{"compound": "ordered Ga0.6Al0.4P0.6As0.4", "space_group": "R3m", "method": "GFN1-xTB (tight binding)", "G_H [GPa]": 34.29, "VRH Young's modulus [GPa]": 87.43, "elastic stiffness coefficient c11 [GPa]": 117.2, "elastic stiffness coefficient c12 [GPa]": 43.38, "elastic stiffness coefficient c13 [GPa]": 34.71, "elastic stiffness coefficient c33 [GPa]": 122.9}
{"compound": "Ni4AgCuSn2", "space_group": "R-3m", "method": "MACE-MPA-0 (machine-learned potential)", "elastic stiffness coefficient c44 [GPa]": 28.23}
{"compound": "CrMn2S3", "space_group": "C2/m", "method": "DFT-HSE06", "calculated electronic band gap [eV]": 0.0}
{"compound": "Nb2TiVO8", "space_group": "C2/m", "system": "+3% shear strain between [010] and [001]", "method": "DFT-PBE", "net magnetic moment μ [μB/atom]": 0.2}
{"compound": "lanthanum iron aluminum oxide (La2FeAlO6)", "space_group": "P4/mmm", "system": "at 8 GPa", "method": "SCAN", "calculated electronic band gap [eV]": 0.0}
{"compound": "ordered Ca0.5Sr0.5F2", "space_group": "P4/nmm", "method": "HSE06@PBE", "calculated direct gap E_g,dir [eV]": 7.618}
{"compound": "magnesium copper manganese oxide (Mg14CuMnO16)", "space_group": "P4/mmm", "system": "-1.6% biaxial strain in the (001) plane", "method": "DFT-PBEsol", "lattice constant a [angstrom]": 8.334, "length of lattice vector c [angstrom]": 4.245, "ρ [g/cm3]": 4.026, "mean nearest-neighbour distance [angstrom]": 2.055, "shortest bond length from Mn to its first coordination sphere [angstrom]": 2.064, "longest center-to-vertex distance in the Mn coordination polyhedron [angstrom]": 2.123}
{"compound": "intermetallic TaMoCuAl5", "space_group": "P4/mmm", "method": "SevenNet-0 (machine-learned potential)", "enthalpy of formation [eV/atom]": -0.2}